DFT results

reaction Ni(cyclo[CCHCHCHCH])(Cp)* → Ni(Cp)* + cyclo[CCHCHCHCH]* on Ni/Si-terminated NiSi(010) (axes b < a < c) by harmonic transition-state theory on rev-vdW-DF2 (remark: this method missed its lab check on barriers; an adsorbate's ring lies on the surface, and has nearly left its metal; the surface itself rearranges; the barrier may be far too high, as the path may not begin at the reactant's lowest pose) → log10 of the forward rate constant in s⁻¹ (200 °C) 8.7, log10 of the forward rate constant in s⁻¹ (300 °C) 9.5, log10 of the forward rate constant in s⁻¹ (400 °C) 10.1